{"formula": "Sn2SbTe", "sg": "R-3m, no. 166", "xc": "r2SCAN+rVV10", "remark": "metallic, and in good metals electrons carry most of the heat", "Debye velocity vD [km/s]": 1.74, "maximum sound velocity over all directions [km/s]": 3.71, "minimum sound velocity over all directions [km/s]": 1.21, "characteristic acoustic impedance of the polycrystalline material [MRayl]": 22.8, "minimum lattice thermal conductivity at 300 K (Cahill model) [W m-1 K-1]": 0.37}